Computed values

Compound & Case & Method & Remark & Result \\
\hline
amorphous In-Zn oxide (In:Zn = 2:1) & O atom (bonded to 4 In; 2.71 Å from the defect) at an O vacancy (charge +2; the missing O was bonded to 3 In; nearest metals In at 2.4 Å, In at 2.5 Å, Zn at 2.8 Å, In at 3.2 Å and In at 3.4 Å) & HSE06 on r2SCAN geometries & such values missed their lab check; a learned potential made the glass & oxygen-17 quadrupolar coupling C_Q 2.00 MHz \\
aqueous oxidation of the Ge-Si bond of Ge(OH)-Si at a corner of a ten-atom cage cut from silicon and capped with H, as on a (111) face, with Si elsewhere (a cluster model of SiGe) by peracetic acid & stepwise oxidation mechanism, 3 additional explicit waters, etchant concentration 1 mol/L & ωB97M-V/SMD//B3LYP-D4 & this method missed its lab check & Gibbs free energy of the reactant complex relative to the separated reactants at 25 °C 12.6 kJ/mol; activation free energy from the separated reactants to the first transition state (Si–O bond formation) at 25 °C 77.3 kJ/mol; ΔG(INT) vs. separated reactants (bond intact, 25 °C) 53.3 kJ/mol; Gibbs energy of the second transition state relative to the separated reactants (Ge-O forms, Ge-Si breaks and O-O breaks, 25 °C) 73.3 kJ/mol; relative Gibbs energy of the post-reaction complex (25 °C, separated reactants as zero) -411.6 kJ/mol \\